DFT results

At the HSE06 on r2SCAN+rVV10 geometries level, ZrO₂ (polar orthorhombic Pca2₁) doped with Sc on 12.5% of the cation sublattice and charge-balanced by vacancies on 3.12% of O sites (film orientation (001), biaxial strain -2%, one Zr₂₈Sc₄O₆₂ SQS, switching path: uniform, via tetragonal) (remark: the polar phase is strongly distorted) shows a theoretical energy gap (at the transition state) of 5.36 eV. At the HSE06 on r2SCAN+rVV10 geometries level, wurtzite AlN co-doped with In (16.7% of cation sites) and La (16.7% of cation sites) (no applied stress, one quasirandom Al₃₂In₈La₈N₄₈ supercell, lowest-energy route found for polarity inversion of 48 f.u., path unconstrained) shows a theoretical energy gap (at the transition state) of 2.73 eV. According to HSE06 on r2SCAN+rVV10 geometries, wurtzite AlN co-doped with Mg (8.33% of cation sites) and Zr (8.33% of cation sites) ((0001) thin film, in-plane biaxial strain +2%, one Al₄₀Mg₄Zr₄N₄₈ quasirandom supercell, homogeneous ferroelectric switching along the path through the planar h-BN-like configuration) has a theoretical energy gap (at the transition state) of 2.76 eV. At the r2SCAN meta-GGA level, ZrO₂ (polar orthorhombic Pca2₁) doped with Lu on 6.25% of the cation sublattice and charge-balanced by vacancies on 1.56% of O sites (-2% biaxial strain relative to the polar phase's (111) plane, lowest-energy orientation for this phase, one Zr₃₀Lu₂O₆₃ SQS cell) (remark: not checked against measurements) shows a theoretical energy gap (counting any defect levels) of 3.77 eV. According to HSE06 on r2SCAN+rVV10 geometries, the 8-formula-unit SrTiO₃ perovskite supercell with 4 Ca substituted for Sr (one quasi-random supercell, (111)-oriented film, +2% epitaxial strain, P1 symmetry) (remark: not checked against measurements) has a theoretical energy gap of 3.65 eV. At the HSE06 on r2SCAN+rVV10 geometries level, (Si, Ce)-codoped t-Hf₀.₅Zr₀.₅O₂ (P42/nmc) with dopants on 3.12% and 3.12% of cation sites, respectively (zero pressure, one Hf₁₅Zr₁₅SiCeO₆₄ SQS) (remark: not checked against measurements; the tetragonal cell is distorted, and is tetragonal only on average) shows a theoretical energy gap (counting any defect levels) of 4.00 eV. According to r2SCAN meta-GGA, Al,Mo:HfO₂, orthorhombic Pbcn, 6.25% Al + 3.12% Mo on cation sites (zero pressure, one Hf₂₉Al₂MoO₆₄ SQS) (remark: not checked against measurements) has a theoretical energy gap (counting any defect levels) of 2.48 eV. According to DFT-LDA, a bilayer of HfSSe (S-Hf-Se from the bottom) in AbC AbC stacking (anion positions in capital letters, lowest atomic plane first) (remark: not checked against measurements) has a theoretical energy gap of 0.41 eV. At the HSE06 hybrid DFT level, m-phase Hf₀.₇₅Zr₀.₂₅O₂ (P21/c) with a germanium content of 6.25% of all cations (zero pressure, one Hf₂₃Zr₇Ge₂O₆₄ SQS) (remark: not checked against measurements) shows a theoretical energy gap (counting any defect levels) of 5.37 eV. At the HSE06 on r2SCAN+rVV10 geometries level, scandium and tungsten co-doped ZrO₂, monoclinic P21/c polymorph, 12.5% and 6.25% of cation sites respectively (zero pressure, one Zr₂₆Sc₄W₂O₆₄ SQS) (remark: not checked against measurements) shows a theoretical energy gap (counting any defect levels) of 3.85 eV. According to DFT (PBEsol), (Na, Al) co-doped layered hexagonal ZnO with 8.33% Na and 8.33% Al on the cation sites, layers held flat (zero pressure, one Zn₄₀Na₄Al₄O₄₈ SQS) (remark: the same calculation in HSE06 missed its lab check) has a theoretical energy gap (counting any defect levels) of 0.91 eV. At the r2SCAN meta-GGA level, tetragonal HfO₂:S (P42/nmc), 6.25% anion-site substitution (fully relaxed Hf₃₂O₆₀S₄ supercell) (remark: not checked against measurements; the tetragonal cell is distorted, and is tetragonal only on average) shows a theoretical energy gap (counting any defect levels) of 3.58 eV. According to HSE06 on r2SCAN+rVV10 geometries, antipolar orthorhombic (Pbca) ZrO2 with Y on 12.5% of the cation sites and compensating vacancies on 3.12% of the O sites (clamped to the polar phase's (111) plane at -2% biaxial strain, in its own lowest orientation, one quasi-random Zr28Y4O62 cell) (remark: not checked against measurements) has a theoretical energy gap (counting any defect levels) of 5.35 eV. At the HSE06 hybrid DFT level, polar orthorhombic HfO₂ (space group Pca2_1) with 3.12% of the cations replaced by Sc and 3.12% by P (zero pressure, one Hf₃₀ScPO₆₄ SQS) (remark: not checked against measurements) shows a theoretical energy gap (counting any defect levels) of 5.94 eV. At the DFT-LDA level, ZrO₂ (polar orthorhombic Pca2₁) doped with Ba on 6.25% of the cation sublattice and charge-balanced by vacancies on 3.12% of O sites (+2% biaxial strain relative to the polar phase's (111) plane, lowest-energy orientation for this phase, one Zr₃₀Ba₂O₆₂ SQS cell) (remark: not checked against measurements; the best-oriented polar phase is strongly distorted) shows a theoretical energy gap (counting any defect levels) of 3.60 eV. At the HSE06 on r2SCAN+rVV10 geometries level, polar orthorhombic (Pca21) Hf0.5Zr0.5O2 with La on 6.25% of the cation sites, Ce on 3.12% of the cation sites and compensating vacancies on 1.56% of the O sites (stress-free, one quasi-random Zr15Hf14La2CeO63 cell, uniform polarization reversal with the polar and spacer layers swapping roles) shows a theoretical energy gap (at the transition state) of 4.11 eV. According to r2SCAN+rVV10, (Ca, Ti) co-doped layered hexagonal AlN with 8.33% Ca and 8.33% Ti on the cation sites, layers held flat (wz (0001) in-plane lattice, ε∥ = -3%, 1 SQS, Al₄₀Ca₄Ti₄N₄₈) (remark: the same calculation in HSE06 missed its lab check) has a theoretical energy gap (counting any defect levels) of 1.63 eV. According to HSE06 on r2SCAN+rVV10 geometries, ZB GaN containing 12.5% calcium and 12.5% tin (cation basis) (zero pressure, one Ga₃₆Ca₆Sn₆N₄₈ SQS) (remark: this method missed its lab check) has a theoretical energy gap (counting any defect levels) of 1.91 eV. At the r2SCAN meta-GGA level, (Zn, Ti) co-doped layered hexagonal Al₀.₆₇Sc₀.₃₃N with 8.33% Zn and 8.33% Ti on the cation sites, layers held flat (zero pressure, one Al₂₄Sc₁₆Ti₄Zn₄N₄₈ SQS) (remark: the same calculation in HSE06 missed its lab check) shows a theoretical energy gap (counting any defect levels) of 0.91 eV. According to HSE06 on r2SCAN+rVV10 geometries, Hf₀.₇₅Zr₀.₂₅O₂ (polar orthorhombic Pca2₁) doped with Sr on 3.12% of the cation sublattice and charge-balanced by vacancies on 1.56% of O sites (zero pressure, one Hf₂₃Zr₈SrO₆₃ SQS) (remark: not checked against measurements) has a theoretical energy gap (counting any defect levels) of 5.12 eV. At the HSE06 on r2SCAN+rVV10 geometries level, antipolar orthorhombic (Pbca) Hf0.25Zr0.75O2 with La on 6.25% of the cation sites and compensating vacancies on 1.56% of the O sites (stress-free, one quasi-random Zr23Hf7La2O63 cell) (remark: not checked against measurements) shows a theoretical energy gap (counting any defect levels) of 5.11 eV. According to DFT (PBEsol), ZB GaN containing 25% calcium and 25% germanium (cation basis) (zero pressure, one Ga₂₄Ca₁₂Ge₁₂N₄₈ SQS) (remark: the same calculation in HSE06 missed its lab check) has a theoretical energy gap (counting any defect levels) of 0.56 eV. According to HSE06 on r2SCAN+rVV10 geometries, layered hexagonal (held flat) AlN with Ca on 8.33% of the cation sites and Zr on 8.33% of the cation sites (clamped to the wurtzite phase's (0001) plane at -2% biaxial strain, one quasi-random Al40Ca4Zr4N48 cell) (remark: this method missed its lab check) has a theoretical energy gap (counting any defect levels) of 2.91 eV. According to HSE06 on r2SCAN+rVV10 geometries, polar orthorhombic (Pca21) ZrO2 with Al on 6.25% of the cation sites and W on 3.12% of the cation sites (stress-free, one quasi-random Zr29Al2WO64 cell) (remark: not checked against measurements) has a theoretical energy gap (counting any defect levels) of 4.12 eV. At the HSE06 on r2SCAN+rVV10 geometries level, wurtzite AlN co-doped with Ga (4.17% of cation sites) and Y (4.17% of cation sites) (zero pressure, one Al₄₄Ga₂Y₂N₄₈ SQS) (remark: this method missed its lab check) shows a theoretical energy gap (counting any defect levels) of 5.25 eV. At the HSE06 hybrid DFT level, Hf₀.₂₅Zr₀.₇₅O₂ (polar orthorhombic Pca2₁) doped with Sr on 6.25% of the cation sublattice and charge-balanced by vacancies on 3.12% of O sites (zero pressure, one Zr₂₃Hf₇Sr₂O₆₂ SQS) (remark: not checked against measurements) shows a theoretical energy gap (counting any defect levels) of 5.12 eV. According to HSE06 on r2SCAN+rVV10 geometries, germanium and titanium co-doped ZrO₂, monoclinic P21/c polymorph, 3.12% and 3.12% of cation sites respectively (zero pressure, one Zr₃₀GeTiO₆₄ SQS) (remark: not checked against measurements) has a theoretical energy gap (counting any defect levels) of 4.71 eV. According to HSE06 on r2SCAN+rVV10 geometries, NaCl-type GaN with 25% Mg and 25% Ge substitution on the cation sublattice (zero pressure, one Ga₂₄Mg₁₂Ge₁₂N₄₈ SQS) (remark: this method missed its lab check) has a theoretical energy gap (counting any defect levels) of 2.46 eV. At the DFT-LDA level, a Janus MoSSe homobilayer with atomic sequence S-Mo-Se-Se-Mo-S and stacking sequence AbA BcB from bottom to top (in-plane lattice strained -2% along both axes, site letters run upward, cations lowercase and anions uppercase) (remark: not checked against measurements) shows a theoretical energy gap of 1.34 eV. According to HSE06 on r2SCAN+rVV10 geometries, HfO₂ (polar orthorhombic Pca2₁) doped with Tm on 6.25% of the cation sublattice and charge-balanced by vacancies on 1.56% of O sites (zero stress, single Hf₃₀Tm₂O₆₃ SQS cell, homogeneous polarization switching with polar and spacer layers interchanged) (remark: another path to the same state is lower; 4f levels left out) has a theoretical energy gap (at the transition state) of 5.15 eV. According to HSE06 on r2SCAN+rVV10 geometries, ZrO₂ (polar orthorhombic Pca2₁) doped with Ga on 6.25% of the cation sublattice and charge-balanced by vacancies on 1.56% of O sites ((001)-oriented film at -2% epitaxial strain, biaxial, one Zr₃₀Ga₂O₆₃ special quasirandom structure, uniform switching through the Pbcm phase, oxygen ions passing through the cation planes) has a theoretical energy gap (at the transition state) of 4.96 eV. At the DFT-LDA level, m-ZrO₂ (space group P21/c) with substitutional V at 6.25% of cation sites and N at 3.12% of anion sites (zero pressure, one Zr₃₀V₂O₆₂N₂ SQS) (remark: not checked against measurements) shows a theoretical energy gap (counting any defect levels) of 2.32 eV.